CeCu2In (space group Fm-3m) / hybrid DFT (HSE06) (remark: doubtful: it includes the strain energy of another functional's geometry) / E_form: -0.52 eV per atom
Y2Zr2N3 (space group C2/m), (001) surface, 5.5 Å film / DFT (r2SCAN) / average distance from each atom to its closest neighbor: 2.209 Å / separation of the film's two opposite outermost atomic planes: 3.667 Å / closest atom–atom distance: 2.128 Å
orthorhombic CeCrS₃ (space group No. 62), (010) face, film 3.7 angstroms in thickness / PET-OMat-S (machine-learned potential) / surface energy γ: 0.38 J m⁻²
monoclinic Sc₃In₃Ga₂N₈ (space group No. 10), neutral V_In (site 2 of 2), 32-atom simulation cell / DFT (r2SCAN) (remark: doubtful: the moment doesn't fit the electron count, so bands are partly filled on this k-mesh) / net spin magnetization integrated over the cell: 2.351 μ_B / largest local magnetic moment (spin contribution): 0.305 μ_B